Calculated properties

- amorphous indium gallium zinc oxide with an atomic ratio of In:Ga:Zn = 3:1:2, Ga atom (neighbours O at 1.85, 1.86, 1.87 and 1.87 Å; nearest metal In at 3.03 Å; 4.89 Å from the defect) at an O vacancy holding one H (charge 0; as H on metal; the missing O was bonded to 2 In and 1 Ga; nearest metals Ga at 1.8 Å, In at 2.4 Å, In at 2.5 Å, Ga at 3.1 Å and Zn at 3.2 Å): LAK on r2SCAN geometries (remark: a learned potential made the glass; it may ionize in a larger cell; this form is never the stable one in HSE06) s-like net spin within the atom's PAW radius 0.005 electrons, p contribution to the atom's net spin in its projector augmented-wave (PAW) sphere 0.004 electrons, net spin of d character in the atom's projector augmented-wave sphere 0.001 electrons
- low-density amorphous structure of InGaZnO4 at 5.53 grams per cubic centimetre, H atom (neighbours Ga at 1.66 Å (which has 3 O), Zn at 1.83 Å (3 O); nearest O at 2.65 and 2.75 Å) at an O vacancy holding one H (charge 0; as H on metal; the missing O was bonded to 1 In, 1 Ga and 1 Zn; nearest metals Ga at 1.7 Å, Zn at 2.2 Å, In at 2.6 Å, Zn at 3.1 Å and Zn at 3.5 Å): r2SCAN meta-GGA (remark: a learned potential made the glass; this form is never the stable one in HSE06) s-like net spin within the atom's PAW radius 0.006 electrons
- amorphous In-Ga-Zn oxide (In:Ga:Zn = 1:3:2), O atom (neighbours Ga at 1.88 Å (which has 3 O), Ga at 1.88 Å (5 O), In at 2.13 Å (5 O); 3.28 Å from the defect) at an O vacancy holding one H (charge 0; as H on metal; the missing O was bonded to 2 Ga and 1 Zn; nearest metals Ga at 2.0 Å, Zn at 2.0 Å, Ga at 2.1 Å, Ga at 3.4 Å and Zn at 3.9 Å): HSE06 on r2SCAN geometries (remark: a learned potential made the glass; this form is never the stable one in HSE06) s-like net spin within the atom's PAW radius 0.008 electrons, p contribution to the atom's net spin in its projector augmented-wave (PAW) sphere 0.041 electrons
- amorphous indium gallium zinc oxide with an atomic ratio of In:Ga:Zn = 1:4:1, Ga atom (neighbours O at 1.84, 1.86 and 1.87 Å; nearest metal Zn at 2.92 Å; 1.92 Å from the defect) with the most spin in its sphere at an O vacancy holding one H (charge 0; as H on metal; the missing O was bonded to 1 In and 2 Ga; nearest metals Ga at 1.7 Å, Ga at 1.9 Å, In at 2.4 Å, Ga at 3.4 Å and Zn at 3.5 Å): HSE06 on r2SCAN geometries (remark: a learned potential made the glass; it may ionize in a larger cell; this form is never the stable one in HSE06) s-like net spin within the atom's PAW radius 0.158 electrons, p contribution to the atom's net spin in its projector augmented-wave (PAW) sphere 0.124 electrons, net spin of d character in the atom's projector augmented-wave sphere 0.005 electrons